Calculated properties

Compound & Symmetry & System & Method & Remark & Result \\
\hline
Ba2As2S5 & Pca21 & (210) surface, ending in half a plane of As2S10 over AsS, from the bulk band edges & r2SCAN+rVV10 & - & electron affinity χ 3.63 eV \\
In$_{2}$SrS$_{4}$ & #70 & H interstitial & r2SCAN+rVV10 with HSE06 band edges & - & ε(+/−) − E$_{v}$ 2.20 eV; E$_{c}$ − ε(+/−) 1.02 eV \\
alpha-quartz GeO$_{2}$ & - & O vacancy neighboring a H interstitial & HSE06 & v_O–H_i(+3) may not be converged & pairing energy for Fermi level at the host's own trapped hole's level (energy cost of separating the pair) -0.78 eV \\
Zn$_{2}$CdMg$_{2}$Se$_{5}$ & #44 & (010) slab, terminated by ZnSe over MgSe, from the bulk band edges & HSE06 & - & electron affinity χ 4.07 eV \\